Calculated properties

With LDA, we obtain for monoclinic InGa2Al2P3Sb2 (space group #8) an alloy formation enthalpy from the Imm2 parent compounds Ga3Al2P3Sb2 and In3Al2P3Sb2 of 10.25 meV per atom.